Calculated properties

* NbW₂Al intermetallic (Immm): PET-OMAD-S (machine-learned potential) (remark: doubtful: it relaxed to a cell whose proportions differ from the given one's by over 8%) volume 15.9 Å³/atom
* CaFeIrP2 (I-4m2): PET-OMat-S (machine-learned potential) volume 15.4 Å³/atom
* SrNi₄P₂ (strontium nickel phosphide) (Cmmm): DFT (r2SCAN) volume 14.9 Å³/atom
* CdMg₂Zn₂O₅ (cadmium magnesium zinc oxide) (C2): DFT (PBEsol) volume 12.6 Å³/atom